Simulation summary

According to HSE, Al3PS3 in Pmn21 has a calculated band gap of 2.6 eV.

At the r²SCAN level, Cs3PO4 in I-42m shows a density of 4.47 g/cm³, an energy above competing phases of 75 meV/atom and a cohesive energy of 4.37 eV/atom.

According to r²SCAN+U, BaCoSiO4 in I-4 has a formation energy of -2.7 eV per atom.

At the r²SCAN+rVV10 level, the potassium niobium selenide KNbSe2 in P63/mmc shows a formation energy of -1.2 eV per atom.